At the HSE06 on r2SCAN+rVV10 geometries level, perovskite BaTiO₃ with 1 Ti replaced by Zr in a supercell of 8 formula units (unstressed) (remark: not checked against measurements) shows a relative energy ΔE referenced to 0.875 perovskite BaTiO₃ and 0.125 perovskite BaZrO₃ of 1.3 meV per formula unit.